Q: What does r²SCAN give for a Ge dopant on a Te site (Ge$_{Te}$) in ZnTe (substituted fraction x = 1/16) (remark: doubtful)?
A: The net spin magnetic moment per cell is 0.249 μB and the maximum atom-resolved spin moment is 0.042 μB.

Task: estimate the WC result for a neutral In vacancy (V$_{In}$) (site 5 of 5) in In$_5$ScN$_6$ (#156) (simulation box of 36 atoms).
Answer: net spin magnetic moment per cell 3 μB and maximum atom-resolved spin moment 0.756 μB

Q: What does TM give for a Ni dopant on a Si site (Ni$_{Si}$) in chalcopyrite MgSiP$_2$ (substituted fraction x = 1/16)?
A: The net spin magnetic moment per cell is 1.996 μB and the maximum atom-resolved spin moment is 0.751 μB.

Task: estimate the GGA-PBEsol result for a neutral Ta vacancy in TaIrO4 (C2/m) (48-atom cell) (remark: doubtful: the moment doesn't fit the electron count, so bands are partly filled on this k-mesh).
Answer: net spin magnetic moment per cell 1.828 μB and maximum atom-resolved spin moment 0.807 μB